At the rev-vdW-DF2 level, IrF₅(a) → IrF₄(a) + F(a) on the Ir(100) facet shows an iridium-fluorine distance in the activated complex (bond being broken) of 2.64 Å, an absolute value of the transition-state imaginary frequency, frozen slab of 117 cm-1, a total net Bader charge of the adsorbed species in the TS geometry of -1.32 e and a ΔE_ZPE‡ for the forward reaction of -0.04 eV.